First-principles data

formula  symmetry  case  functional  remark  result
sapphire (alumina)  -  vacancy–vacancy complex (V(O)–V(O)), total magnetic moment 0 μB for q = +2 and 1 μB for q = +1  HISS  this method missed its lab check  transition level above valence band (+2/+1) 4.46 eV; transition level below conduction band (+2/+1) 4.98 eV
cubic BAs  F-43m  Si on As's site next to a vacancy of B, in its lowest form at each charge  r2SCAN meta-GGA  not checked against measurements  transition level above valence band (-1/-2) 0.79 eV; pressure coefficient of the transition level's height above the valence band (-1/-2) -6 meV/GPa; pressure coefficient of the transition level's depth below the conduction band (-1/-2) -1 meV/GPa
zinc-blende cadmium telluride  F-43m, no. 216  rhodium-on-cadmium substitution  HSE06 hybrid DFT  spin-orbit coupling matters here, and is left out; less sure for a partly filled d or f shell; a charge may not be stable  transition level above valence band (+1/0) 0.03 eV; transition level below conduction band (+1/0) 1.54 eV
single Au adatom on 2% biaxially tensile-strained freestanding monolayer 2H-WS2  -  -  r2SCAN+rVV10  such values missed their lab check  transition level above valence band (+1/0) 0.17 eV; transition level below conduction band (+1/0) 1.30 eV; transition level relative to the vacuum level (+1/0) -5.64 eV; transition level above valence band (0/-1) 1.76 eV; transition level below conduction band (0/-1) -0.29 eV; transition level relative to the vacuum level (0/-1) -4.05 eV
silicon adatom on free-standing single-layer phosphorene  -  -  dielectric-dependent range-separated hybrid r2SCAN  such values missed their lab check  transition level above valence band (+1/0) 0.43 eV; transition level below conduction band (+1/0) 1.72 eV; transition level relative to the vacuum level (+1/0) -5.32 eV
zircon (ZrSiO4)  -  interstitial platinum  G₀W₀@r2SCAN + r2SCAN relaxation energies  a lower state may be missing; spin-orbit coupling matters here, and is left out; less sure for a partly filled d or f shell; the host's gap may be too narrow; not converged with the cell's size; not checked against measurements  transition level above valence band (0/-2) 5.33 eV
t-hafnium oxide  -  lithium-on-hafnium substitution  DD-RSH-CAM  not converged with the cell's size  transition level above valence band (+2/+1) 1.53 eV; transition level below conduction band (+2/+1) 5.82 eV; transition level above valence band (+1/-1) 2.34 eV; transition level below conduction band (+1/-1) 5.01 eV; transition level above valence band (-1/-3) 2.42 eV; transition level below conduction band (-1/-3) 4.93 eV
magnesium aluminate spinel  Fd-3m, no. 227  interstitial phosphorus  HSE06 hybrid DFT  a lower state may be missing; the guest may have taken a host atom's site; an unsure finite-size correction; the host's gap may be too narrow; this method missed its lab check  transition level above valence band (+5/+3) 2.79 eV; transition level below conduction band (+5/+3) 4.39 eV
Al7BN8  Cm  C on B's site, an ordered alloy  HSE06 hybrid DFT  the host's gap may be too narrow; this method missed its lab check  transition level above valence band (0/-2) 3.86 eV; transition level below conduction band (0/-2) 1.18 eV
diamond cubic Si  Fd-3m  Sn on Si's site next to Te on Si's site, net spin 0 μB at charge +2 and 1 μB at charge +1  r2SCAN meta-GGA  depends on the cell's size; this method missed its lab check  transition level above valence band (+2/+1) 0.43 eV; transition level below conduction band (+2/+1) 0.34 eV
additional zinc atom in the amorphous Zr2Al2O7 matrix  -  most stable site in each amorphous cell, cell-averaged  HSE06 on r2SCAN geometries  not checked against measurements; a learned potential made the glass; charge or spin leaves the guest in some cells  transition level above valence band (+2/0) 4.06 eV
an extra Rh atom in silicon-rich hydrogenated amorphous silicon nitride (SiN:H) with 13% H  -  mean over cells' lowest sites  r2SCAN+rVV10 on r2SCAN geometries  not checked against measurements; the glass is a bond-switching model  transition level above valence band (+1/0) 0.83 eV; transition level above valence band (0/-1) 0.97 eV
rutile TiO2  P42/mnm  vacancy of Ti, net spin 2 μB at charge 0 and 1 μB at charge -1  HISS  one charge is never the lowest (negative U); depends on the cell's size; this method missed its lab check  transition level above valence band (0/-1) 1.85 eV; transition level below conduction band (0/-1) 2.30 eV
MgZnSe2  P-4m2, no. 115  interstitial hydrogen, alloy with an ordered atomic arrangement  DD-RSH-CAM  a lower state may be missing; this method missed its lab check  transition level above valence band (+1/-1) 2.28 eV; transition level below conduction band (+1/-1) 1.48 eV
HZO (HfZrO4)  P21, no. 4  gadolinium-on-zirconium substitution, alloy with an ordered atomic arrangement  r2SCAN with HSE06 band edges + a polaron self-interaction correction  the carriers may be the host's own; a charge may not be stable; the host's gap may be too narrow; the carriers probably lie mostly on the host's atoms; this method missed its lab check; 4f levels left out  transition level above valence band (+1/0) 0.67 eV
cubic boron nitride  -  gold-on-boron substitution  DD-RSH-CAM  spin-orbit coupling matters here, and is left out; less sure for a partly filled d or f shell; a charge may not be stable  transition level above valence band (+2/+1) 0.14 eV; transition level below conduction band (+2/+1) 6.40 eV